Simulation summary

Sc2ZnGa (space group P4/mmm) by PET-OMAD-S (machine-learned potential) -> volume per atom 18.0 Å3/atom
B2AsP (space group P-4m2) by AM05 -> mixing energy relative to BP and BAs in the F-43m structure 15.02 meV atom⁻¹
GaAl5P6 (space group P-4m2), at 4 GPa by GW (G0W0 from HSE06) -> calculated band gap Eg 2.40 eV
rock-salt HfC by rVV10 -> density of states within about 0.2 eV of the Fermi energy 0.141 states/eV per atom, directionally averaged bare plasma frequency 3.478 eV, orientation-averaged ρλ product 28.07 10⁻¹⁶ Ω m²
Ti4CSb2P (space group P-3m1) by rVV10 -> density of states within about 0.2 eV of the Fermi energy 0.711 states/eV per atom
CoWN2 (space group P63mc) by GGA-PBEsol (remark: not the ground state; without LO-TO splitting) -> highest phonon wavenumber at q = 0 (without LO–TO splitting) 811 cm⁻¹
Na4SiCN4 (space group C2/m) by PET-MAD-S 1.6 (machine-learned potential) -> volume per atom 14.5 Å3/atom
In3AlAs3P (space group R3m) by GGA-PBEsol -> formation energy per atom -0.25 eV atom⁻¹
InGa4P5 (space group I-4m2) by PET-OMat-S (machine-learned potential) -> formation energy per atom -0.37 eV atom⁻¹
Ta2W4Nb (space group R-3m) by HSE (remark: without LO-TO splitting) -> highest phonon wavenumber at q = 0 (without LO–TO splitting) 250 cm⁻¹
Cu2InAlSe2S2 (space group P1) by DFT-LDA -> directionally averaged hole effective mass (harmonic mean) 0.369 m₀
LiCl3 (space group R-3m) by MACE-MPA-0+D3(BJ) (machine-learned potential) -> formation energy per atom -1.11 eV atom⁻¹
Zn2TiPbO6 (space group R3) by HSE -> formation energy per atom -1.75 eV atom⁻¹
SrCaBiBr (space group R3m) by mBEEF -> calculated minimum vertical band gap 1.167 eV
Cs2SrZnBr6 (space group Fm-3m) by r2SCAN+rVV10 -> electron effective mass 0.34 m₀
CaB2HfO6 (space group R-3c) by r2SCAN+D3(BJ) -> calculated minimum vertical band gap 5.732 eV